Simulation summary

- Si(100)-(2×1) surface made up of H–Si–Si–NH2 dimers with all NH2 groups on one side of the row, band of the rock of NH2 bonded to Si (3 modes per cell) at the reacting site before the step N-H* + SiMe3(NMe2) → N-SiMe3* + HNMe2, supercell cross-section 1.2 nm²: PBEsol (remark: not checked against measurements) per-cell infrared absorption intensity for light polarized normal to the surface 0.9 km/mol
- α-cristobalite SiO2(101) with 4.9 single silanols per nm², band of the symmetric C-H stretch of CH3 bonded to N (4 modes per cell) at the reacting site after the step O-H* + SiMe2(NMe2)2 → O-SiMe(NMe2)2* + CH4, 1.6 nm² cell: PBEsol (remark: not checked against measurements; the product may have lower forms) per-cell infrared absorption intensity for light polarized normal to the surface 100 km/mol